According to transition-state theory on ωB97M-V//r²SCAN+rVV10, H2 adsorbed on non-crystalline Ta$_2$O$_5$ with 4.7 OH nm⁻², on which O-H* + MoF$_6$ → O-MoF$_5$* + HF has taken place (supercell area of 1.27 nm²) (remark: not checked against measurements; one patch of a glass that a learned potential made; the precursor's own reaction is doubtful; the slab has a lower form) has a log10 of the rate constant of molecular desorption in s⁻¹ (150 °C) of 12.9, a log10 of the rate constant of molecular desorption in s⁻¹ (250 °C) of 12.9, a log10 of the rate constant of molecular desorption in s⁻¹ (350 °C) of 12.8 and a log10 of the rate constant of molecular desorption in s⁻¹ (450 °C) of 12.8.

According to DFT-r2SCAN, an In atom (bonded to 5 O; to 6 O without the defect; 2.37 Å from the defect) at an O vacancy (charge +2; the missing O was bonded to 2 In and 2 Zn; nearest metals In at 2.4 Å, Zn at 2.4 Å, In at 2.4 Å, Zn at 2.5 Å and Zn at 3.2 Å) in a-InGaZnO$_4$ (cooling rate 270 K/ps) (remark: not checked against measurements; a learned potential made the glass; without the cell's charged background, about 0.2 eV higher per unit of positive charge; with the core hole its sign may differ) has an initial-state In 1s binding-energy shift (relative to its element's mean in the defect-free film) of 0.00 eV and an initial-state In 1s binding-energy shift (relative to the same atom without the defect) of -0.07 eV.

According to r²SCAN+rVV10, a (001)-oriented SrTiO$_3$/BaTiO$_3$ perovskite superlattice (3 and 1 cation planes in turn, stress-free, space group Cm, pseudocubic axes a ≤ b) (remark: not checked against measurements; its symmetry isn't settled; omits the quantum motion that keeps real SrTiO3 non-polar) has a mean polar displacement of Ti along a of 0.053 Å, a mean polar displacement of Ti along b of 0.053 Å and a mean polar displacement of Ti along c of 0.067 Å.

At the r²SCAN ΔSCF level, an O atom (of a hydroxyl; neighbours Ga at 1.85 Å (which has 4 O), Ga at 1.94 Å (5 O); H at 0.969 Å; 0.97 Å from the defect) at interstitial H (charge -1; as a hydroxyl; nearest metals Ga at 2.4 Å, Ga at 2.4 Å, Ga at 2.8 Å, Ga at 3.0 Å and Ga at 3.3 Å) in Ga$_2$O$_3$ (amorphous) (remark: a learned potential made the glass; metals trap two of the electrons, and in HSE06 such forms are almost never as stable as charge +1; includes a lasting rearrangement of the glass; without the cell's charged background, about 0.2 eV higher per unit of positive charge) shows a core-level O 1s binding-energy shift (relative to its element's mean in the defect-free film) of 1.39 eV.

According to a collision-limit estimate on PBE0-D3(BJ), the gas-phase reaction TaCl4 → TaCl3 + Cl (remark: not checked against measurements; a ground state's spin is unsure) has a log10 of an upper bound on the high-pressure rate constant in s⁻¹ (200 °C) of -31.1, a log10 of an upper bound on the high-pressure rate constant in s⁻¹ (300 °C) of -22.9 and a log10 of an upper bound on the high-pressure rate constant in s⁻¹ (400 °C) of -17.1.

According to HSE06 on r²SCAN+rVV10 geometries, Al$_{0.67}$Sc$_{0.33}$N in the NaCl (B1) structure containing 12.5% boron on the metal sites (cell and ions relaxed to zero stress, single Al$_{26}$Sc$_{16}$B$_6$N$_{48}$ SQS cell) (remark: the same calculation in r2SCAN+rVV10 missed its lab check) has an energy relative to the wurtzite phase of 143.4 meV per formula unit.

At the DFT-r2SCAN level, an interstitial As atom in diamond (carbon) (remark: the spin is unsure; a lower state may be missing) shows a unpaired electrons (charge +1) of 2 and a local moment on the As atom (charge +1, in its PAW sphere) of 0.02 μB.

According to HISS + transition-state theory with a kT/h prefactor, an Al dangling bond (backed by three N) near the interface of Si3N4 on the polar faces of Al0.25Ga0.75N (0.7 Å into the Al0.25Ga0.75N from interface 1, the metal face, (0001), of Al0.25Ga0.75N against Si3N4, total charge 0, reaction: Al-H + H′2 → Al-H′ + HH′) (remark: one path at one site in one model; more than one step, with one saddle converged; not checked against measurements) has a log10 of the zero-point-corrected forward rate per second (at 125 °C) of 1.8, a log10 of the zero-point-corrected forward rate per second (at 400 °C) of 6.6, a log10 of the zero-point-corrected reverse rate per second (at 125 °C) of 1.8 and a log10 of the zero-point-corrected reverse rate per second (at 400 °C) of 6.5.

At the DFT-r2SCAN level, an As dopant on a N site in beta-trisilicon tetranitride (P6$_3$/m, No. 176) (N site in a shell of 3 Si, mean radius 1.74 Å, charge states -1 and -2 with net moments of 1 μB and 0 μB respectively, the -1 state being metastable) (remark: one charge is never the lowest (negative U); such energies were too low in their lab check) shows a vertical emission energy if radiative (electron capture at charge -1) of 1.03 eV, a vertical photoionization energy (electron release from charge -2) of 2.77 eV, a vertical emission energy if radiative (hole capture at charge -2) of 2.22 eV and a vertical photoionization energy (hole release from charge -1) of 3.96 eV.

According to PBEsol ΔSCF on r²SCAN+rVV10 geometries, a C atom (in C3H9Si; bonded to 3 H and Si; one of 3 alike) of the adsorbed product of the step Ge-H* + SiMe3(NMe2) → Ge-SiMe3* + HNMe2 on Ge(100)-(2×1), with one H on each dimer atom (coverage 0.78 per nm²) (remark: not checked against measurements; the product may have lower forms) has a core-level C 1s binding-energy shift (relative to C bonded to 3 H and Si in gaseous SiMe3(NMe2)) of -0.94 eV.

According to r²SCAN on r²SCAN+rVV10 geometries, a free-standing slab model of the anatase (I41/amd) TiO$_2$ (001) surface containing 6 cation layers (2×2 lateral supercell (A = 57 Å²), top and bottom surfaces each carrying 8 H$_2$O) (remark: the same calculation in r2SCAN+rVV10 missed its lab check) has a surface energy (mean of both faces, relative to the crystal and free H2O at 0 K) of -0.83 J/m2 and an energy change from the bare film (per H2O taken up, negative if favorable) of -0.894 eV.

According to RPBE//r²SCAN+rVV10, the reaction BH3(g) + Cl* → BH2* + HCl(g) (exchange with a surface group; the two bonds swap partners) at a surface Ge atom next to Si on Cl-covered Si(001)-2×1 (2.36 nm² cell) (remark: not checked against measurements) has an adsorption energy before reaction (negative if bound) of 0.13 eV, a reaction energy (from the separated reactants to the separated products) of 0.33 eV, a reaction energy (from the separated reactants to the adsorbed products, before desorption) of 0.45 eV and a desorption energy of the gaseous product of -0.12 eV.